compound	space group	theory	remark	polycrystalline longitudinal elastic wave velocity v_l [km/s]	shear sound speed (polycrystalline) [km/s]	Θ_D (elastic) [K]
GaAlSb2	Pmn21	DFT (LDA)	-	4.458	2.553	277.9
MoWTi2Si2Ge6	C2	DFT-PBEsol	-	5.928	3.436	462.8
tetragonal RbKH2I4	I422	DFT-PBEsol	-	2.142	1.182	119.6
La3Y3In2GaGe3	C2	DFT-PBEsol	-	4.285	2.441	272.5
orthorhombic Ag4Si	Cmmm	DFT-PBEsol	-	4.153	1.935	251.0
orthorhombic PdAgTa	Ama2	DFT-PBEsol	-	4.619	2.226	296.1
orthorhombic AlGaBN3	Imm2	PBEsol+D3(BJ)-ATM	-	9.746	5.625	895.0
monoclinic Rh3CoAs4	Pm	DFT-PBEsol	-	5.414	2.757	375.4
cubic perovskite CsMgCl3	Pm-3m	PET-OMAD-S (machine-learned potential)	-	4.289	2.501	281.0
monoclinic Ga2Cu2Se3S	C2	HSEsol	-	4.764	2.526	306.7
orthorhombic BiLi9Sb2	Immm	DFT (LDA)	-	4.158	2.578	330.5
Sn2Ge3Se6	C2	DFT-PBEsol	-	3.532	1.956	224.9
orthorhombic Pt4CrHf	Pmmm	DFT-PBEsol	not the ground state	4.303	2.184	293.6
cubic Cu4HgHf	F-43m	DFT-HSE06	-	4.393	2.452	334.1
orthorhombic GaZn3Mn4Si4	Amm2	DFT-PBEsol	-	6.054	3.257	455.5
cubic PdPtZr6	Pm-3	EAM (force field)	-	4.077	1.490	180.6
HfTi3P4	Pm-3m	PET-OMAD-S (machine-learned potential)	-	6.509	3.562	472.1
orthorhombic TiHf2Sc6Mg3	Cmmm	DFT-PBEsol	doubtful: it relaxed to a cell whose proportions differ from the given one's by over 8%	4.790	2.703	318.7
orthorhombic Al5P4As	Imm2	DFT-r2SCAN	-	7.671	4.380	525.9
Ba2LuAuO6	Fm-3m	PET-MAD-S 1.6+D3(BJ) (machine-learned potential)	-	5.429	3.204	435.2
monoclinic Al2GaInSb2As2	Cm	PET-OMAD-S (machine-learned potential)	-	4.305	2.364	261.6
cubic CdMg3O4	P-43m	SevenNet-0 (machine-learned potential)	-	6.432	3.150	443.3
rhombohedral Ir3Ti	R-3m	PET-OMAD-S (machine-learned potential)	-	5.404	3.145	430.4
rhombohedral Sn2TlKBr6	R3	vdW-DF-cx	doubtful: it relaxed to a cell whose proportions differ from the given one's by over 8%	2.196	0.786	80.30